Simulation summary

Within r²SCAN, Zr₂NbC₂ [C2/m] is found to have an elongation of the equilibrium morphology of 1.08, a Wulff shape flatness of 1.06, a Wulff area fraction of the main facet family of 27 %, a surface energy weighted by Wulff facet area fractions of 2.06 J m-2, a ΔEf (5 nm particle) of -0.493 eV/atom and a sphericity of the equilibrium crystal shape of 0.88.
Within r2SCAN+rVV10, CuAsTe [Pnma] is found to have an elongation of the equilibrium morphology of 1.02, a Wulff shape flatness of 1.03, a surface energy weighted by Wulff facet area fractions of 0.533 J m-2, a ΔEf (5 nm particle) of 0.055 eV/atom and a sphericity of the equilibrium crystal shape of 0.94.
Sr2Mn2O5 [Pbam] was studied in r²SCAN, where its elongation of the equilibrium morphology equals 1, its Wulff shape flatness equals 1.07, its Wulff area fraction of the main facet family equals 26 %, its surface energy weighted by Wulff facet area fractions equals 1.23 J m-2, its ΔEf (5 nm particle) equals -2.517 eV/atom and its sphericity of the equilibrium crystal shape equals 0.95.
C54 TiGe₂ [Fddd] was studied in r²SCAN, where its elongation of the equilibrium morphology equals 1.19, its Wulff shape flatness equals 1.049, its Wulff area fraction of the main facet family equals 52 %, its surface energy weighted by Wulff facet area fractions equals 1.34 J m-2, its ΔEf (5 nm particle) equals -0.226 eV/atom and its sphericity of the equilibrium crystal shape equals 0.95.
Within r2SCAN+rVV10, MgBi₂ [C2/m] (remark: with most of the surface rearranged) is found to have an elongation of the equilibrium morphology of 1.06, a Wulff shape flatness of 1.206, a Wulff area fraction of the main facet family of 28 %, a surface energy weighted by Wulff facet area fractions of 0.43 J m-2, a ΔEf (5 nm particle) of 0.054 eV/atom and a sphericity of the equilibrium crystal shape of 0.92.
Within r2SCAN+U+rVV10, Mn₅O₈ [C2/m] is found to have an elongation of the equilibrium morphology of 1.03, a Wulff shape flatness of 1.26, a Wulff area fraction of the main facet family of 27 %, a surface energy weighted by Wulff facet area fractions of 1.25 J m-2, a ΔEf (5 nm particle) of -1.872 eV/atom and a sphericity of the equilibrium crystal shape of 0.93.
Within r²SCAN, ZrNbN [P4/nmm] is found to have an elongation of the equilibrium morphology of 1, a Wulff shape flatness of 1.05, a Wulff area fraction of the main facet family of 42 %, a surface energy weighted by Wulff facet area fractions of 1.989 J m-2, a ΔEf (5 nm particle) of -1.015 eV/atom and a sphericity of the equilibrium crystal shape of 0.88.
Within r2SCAN+rVV10, Li₂CdSiTe₄ [I4̄2m] (remark: with most of the surface rearranged) is found to have an elongation of the equilibrium morphology of 1, a Wulff shape flatness of 1.07, a Wulff area fraction of the main facet family of 42 %, a surface energy weighted by Wulff facet area fractions of 0.45 J m-2, a ΔEf (5 nm particle) of -0.495 eV/atom and a sphericity of the equilibrium crystal shape of 0.95.
Within r²SCAN, Nb3P [I-4] is found to have an elongation of the equilibrium morphology of 1.05, a Wulff shape flatness of 1, a Wulff area fraction of the main facet family of 25 %, a surface energy weighted by Wulff facet area fractions of 2.28 J m-2, a ΔEf (5 nm particle) of -0.411 eV/atom and a sphericity of the equilibrium crystal shape of 0.97.
Within r2SCAN+rVV10, CsRb₂Sb₂Cl₉ [P3̄m1] is found to have an elongation of the equilibrium morphology of 1, a Wulff shape flatness of 1.18, a Wulff area fraction of the main facet family of 43 %, a surface energy weighted by Wulff facet area fractions of 0.16 J m-2, a ΔEf (5 nm particle) of -1.630 eV/atom and a sphericity of the equilibrium crystal shape of 0.90.
Within r²SCAN, TiNb₇ [I4/mmm] is found to have an elongation of the equilibrium morphology of 1, a Wulff shape flatness of 1.01, a Wulff area fraction of the main facet family of 30 %, a surface energy weighted by Wulff facet area fractions of 2.24 J m-2, a ΔEf (5 nm particle) of 0.333 eV/atom and a sphericity of the equilibrium crystal shape of 0.96.
Within r²SCAN, Fe₂Ni₃ [C2/m] is found to have an elongation of the equilibrium morphology of 1.02, a Wulff shape flatness of 1.01, a Wulff area fraction of the main facet family of 32 %, a surface energy weighted by Wulff facet area fractions of 2.32 J m-2, a ΔEf (5 nm particle) of 0.131 eV/atom and a sphericity of the equilibrium crystal shape of 0.94.